DFT results

Crystal & Symmetry & System & Theory & Result & lab value \\
\hline
PdAuSn$_{8}$ & C222, #21 & [010] axis strained by +3%, remaining dimensions unchanged & revPBE & N(E) within ~0.2 eV of E$_{F}$ 0.459 states/eV per atom & - \\
TaInSe$_{2}$ & P$\bar{6}$m2, #187 & - & GGA-PBEsol & cell volume per atom 23 Å³/atom & - \\
Sn5Ge3O8 & P4mm & P4mm order with 50% unlike pairs & rVV10 & cell volume per atom 17 Å³/atom & - \\
SrFe$_{2}$HfO$_{6}$ & R3, #146 & (0001) plane strained biaxially by +3%, remaining dimensions unchanged & optB88-vdW & net spin moment 0.0 μ_B/atom & - \\
W$_{2}$MoO$_{9}$ & Cmmm, #65 & (010) plane strained biaxially by +2%, remaining dimensions unchanged & vdW-DF-cx & total energy per atom referenced to zero strain 17.95 meV per atom; direction-averaged in-plane stress σ$_{ip}$ (positive for tension) 9.035 GPa & - \\
GaAlP$_{2}$ & P$\bar{4}$m2, #115 & ε_[100] = +1.5%, uniaxial & rev-vdW-DF2 & total energy per atom referenced to zero strain 1.871 meV per atom; σ (uniaxial, tension positive) 1.883 GPa & - \\
TiTaNbCo$_{9}$ & P4mm, #99 & - & SevenNet-0 (machine-learned potential) & cell volume per atom 12 Å³/atom & - \\
cubic Ag$_{2}$O & - & - & MACE-MPA-0 (machine-learned potential) & longitudinal sound speed in the polycrystalline material 3.098 km s⁻¹; S-wave velocity of the polycrystalline material 0.718 km s⁻¹; elastic Debye temperature θ$_{D}$ 91.75 K & Debye temperature = 90 K \\
In2AlP3 & P3m1 & on the lattice of In2AlAs3 & GGA-PBEsol & bulk modulus B$_{0}$ 43 GPa & - \\
Mo$_{2}$S$_{3}$Te & P3m1, #156 & ε$_{biax}$ = -4.5% in the (0001) plane & vdW-DF2 & electron effective mass m* 0.52 mₑ & - \\
HfVN$_{2}$ & P4/mmm, #123 & ferromagnetic configuration & r2SCAN meta-GGA & N(E) within ~0.4 eV of E$_{F}$ 0.394 states/eV per atom; DOS spin polarization near E$_{F}$ 49.52 %; maximum atom-resolved spin moment 1.884 μ_B & - \\
InScS$_{3}$ & P6$_{3}$/mmc, #194 & - & DFT-LDA & cell volume per atom 22 Å³/atom & - \\